DFT results

Formula; Symmetry; Case; Functional; Remark; Energy of formation [eV]
ordered Mg0.5Zn0.5S0.75Se0.25; P3m1; neutral magnesium-on-zinc antisite (next to 1 S and 3 Se), 32 atoms per supercell, pure elements as reference; optB88-vdW; doubtful: it includes the strain energy of another functional's geometry; -1.26
TiSn3S4Se4; C2/m; neutral selenium-on-tin antisite (next to 2 S and 4 Se), 24 atoms per supercell, pure elements as reference; PET-MAD-S 1.6 (machine-learned potential); -; 2.13